Calculated properties

[DFT (r2SCAN)] Bi2S6SbSc (No. 1), under uniaxial strain of +1.2% in the [001] direction: energy relative to the unstrained structure = 0.535 meV/atom, uniaxial tensile stress (negative in compression) = 0.486 GPa